First-principles data

1. Na6O2BrCl [Fm-3m, No. 225]: PW91 hole mass (harmonic mean over directions) 1.638 m_e
2. S [P3221]: PBE+D3(BJ) hole mass (harmonic mean over directions) 0.761 m_e
3. InTeI [P21/c, No. 14], 2D sheet, layer count 2: PBE+D3(BJ) hole mass (harmonic mean over directions) 3.014 m_e
4. Cs5AgSeS2 [Cm]: PBE hole mass (harmonic mean over directions) 2.588 m_e, energy of mixing from Cs5AgSe3 and Cs5AgS3 in the P31m structure -0.940 meV/atom
5. GaB3P4 [P-43m, No. 215]: PBE hole mass (harmonic mean over directions) 0.249 m_e, shear modulus (Hill average) 109.9 GPa, Young's modulus (Hill average) 257.5 GPa, highest zone-centre vibration of the computed cell 697.8 cm⁻¹, energy of mixing from GaP and BP in the F-43m structure 222.9 meV/atom, Poisson's ratio (Hill average) 0.172
6. AlIn2Ga5As8 [Cm, No. 8]: r2SCAN hole mass (harmonic mean over directions) 0.121 m_e, energy of mixing from In3Ga5As8 and Al3Ga5As8 in the Cm structure 5.514 meV/atom
7. Sn2PtS3Se3 [Cm, No. 8]: PBE hole mass (harmonic mean over directions) 0.708 m_e
8. BN [P-6m2, No. 187], 2D sheet, layer count 4: rev-vdW-DF2 hole mass (harmonic mean over directions) 0.925 m_e
9. In2Ga4ScAlO12 [P1, No. 1]: PBEsol (remark: doubtful) hole mass (harmonic mean over directions) 3.687 m_e
10. ordered CrI1.5Br1.5, 2D sheet: r2SCAN hole mass (harmonic mean over directions) 1.288 m_e, largest spin moment on one atom 3.137 μB
11. Ga3Al2P3As2 [Imm2, No. 44]: PBEsol hole mass (harmonic mean over directions) 0.211 m_e, shear modulus (Hill average) 46.38 GPa, Young's modulus (Hill average) 116.5 GPa
12. NaBiCl4 [C2/m, No. 12]: PBEsol (remark: doubtful) hole mass (harmonic mean over directions) 2.133 m_e
13. δ-GaSe [P63mc], sheet, 2 layers: PBE+D3(BJ) hole mass (harmonic mean over directions) 2.064 m_e
14. ScNbO4 [Cmc21]: r2SCAN (remark: doubtful) hole mass (harmonic mean over directions) 2.439 m_e
15. K2AgVS4 [Fddd, No. 70]: PBE hole mass (harmonic mean over directions) 1.312 m_e
16. WMoS2Se2 [Pm, No. 6], 2D sheet, 1L: PBE+D3(BJ) hole mass (harmonic mean over directions) 0.568 m_e
17. RbBS3 [P21/c, No. 14]: PBEsol hole mass (harmonic mean over directions) 1.428 m_e
18. Mg4ZnO5 [I4/m]: PBE (remark: doubtful) hole mass (harmonic mean over directions) 2.272 m_e
19. HfSn2S2Se4 [Cm]: r2SCAN+rVV10 (remark: doubtful) hole mass (harmonic mean over directions) 0.361 m_e
20. MoWO4Cl4 [Pm, No. 6]: rev-vdW-DF2 (remark: doubtful) hole mass (harmonic mean over directions) 1.808 m_e
21. GaF3 [Pm-3m, No. 221]: PBE+D3(BJ) (remark: doubtful) hole mass (harmonic mean over directions) 3.034 m_e
22. Cd5S2Se2Te [Imm2, No. 44]: rev-vdW-DF2 (remark: doubtful: the gap is so narrow that the bands may be inverted) hole mass (harmonic mean over directions) 0.135 m_e
23. ScGaAl6N8 [P1, No. 1]: r2SCAN hole mass (harmonic mean over directions) 2.006 m_e
24. ordered Sn0.5Ge0.5Se [Pmc21, No. 26], 2D sheet, 1L: LDA hole mass (harmonic mean over directions) 0.205 m_e